DFT results

[r²SCAN-D4//ωB97X-D3(BJ)] gas-phase dissociative electron attachment e⁻ + Zr(NMe2)3(OSiH3) → Zr(NMe2)2(OSiH3) + NMe2⁻ (remark: not checked against measurements): thermochemical threshold energy at 0 K = 3.14 eV
[DD-r²SCAN] cubic yttrium(III) oxide (Ia-3), Ca-on-Y substitution next to a Ge-on-Y substitution, most stable geometry for each charge state (remark: the supercell may bias an open shell's anisotropy; not checked against measurements): lowest principal value of the elastic dipole (positive if it expands the crystal) (charge +2, Fermi level at the valence band top) = -4.5 eV, middle principal value of the elastic dipole (positive if it expands the crystal) (charge +2, Fermi level at the valence band top) = -3.3 eV, highest principal value of the elastic dipole (positive if it expands the crystal) (charge +2, Fermi level at the valence band top) = -0.9 eV
[DFT-PBEsol] Ti diffusion along the Σ5 (001) twist GB in fcc Al (remark: the same calculation in r2SCAN missed its lab check): activation energy including any defect formation (along [-130]) = 1.80 eV
[LAK on r²SCAN geometries] amorphous In-Ga-Zn-O (In:Ga:Zn = 1:2:1), In atom (with a share of the trapped electrons; neighbours O at 2.17, 2.26, 2.27 and 2.43 Å; nearest metal Zn at 2.80 Å; 1.64 Å from the defect) at an O vacancy (charge 0; the missing O was bonded to 1 In and 2 Zn; nearest metals Zn at 1.6 Å, In at 1.6 Å, Zn at 1.9 Å, Ga at 3.4 Å and Ga at 3.6 Å) (remark: such values missed their lab check, which had only other elements; a learned potential made the glass): quadrupole coupling C_Q of ¹¹⁵In = -270 MHz, field-gradient asymmetry η = 0.80
[r²SCAN ΔSCF on r²SCAN+rVV10 geometries] surface-hydroxylated m-ZrO2(-111) (4.5 OH_br/nm²), Zr atom (in C7H11NZr; bonded to N and 5 C, and to 3 O of the surface) of the adsorbed product of the step O-H* + O-Zr(C5H5)(NMe2)2* → (O)2Zr(C5H5)(NMe2)* + HNMe2 (earlier: ZrCp(NMe2)3 binds at O-H and loses NMe2 as HNMe2), at a coverage of 0.75/nm² (remark: its lab check passed, but had no case like this; its calibration, in a metal, may not carry over; the product may have lower forms; less sure for a transition metal in a compound): core-level Zr 3d5/2 binding energy (from the vacuum level of the adsorbate-free surface, calibrated to one measured line) = 185.58 eV
[DFT-HSE06] P_Si–H complex near the Si(001)/HfSiO4 interface, 3.2 Å inside the Si from interface 1, where its top (001) surface meets HfSiO4 (remark: one site in one model): net spin moment (charge state 0) = 0.00 μB
[ωB97M-V//ωB97X-D3(BJ)] gas-phase reaction In(NH2)2F + NH3 → In(NH2)3 + HF: reaction enthalpy at 298 K = 61.9 kJ/mol, Gibbs energy of reaction at 100 °C and 1 bar = 65.6 kJ/mol, Gibbs energy of reaction at 200 °C and 1 bar = 66.1 kJ/mol, Gibbs energy of reaction at 300 °C and 1 bar = 66.4 kJ/mol, Gibbs energy of reaction at 400 °C and 1 bar = 66.5 kJ/mol
[PBEsol on rescaled r²SCAN geometries] ScAl (Pm-3m), B trapped at a vacancy of Al, B next to 8 Sc and 6 Al, including the vacancy's formation, B taken from B2H6 with release of H2, removed Al referred to the pure element (remark: not checked against measurements): solution energy (without zero-point energy) = 1.73 eV, solution energy (with zero-point energy from r2SCAN) = 1.34 eV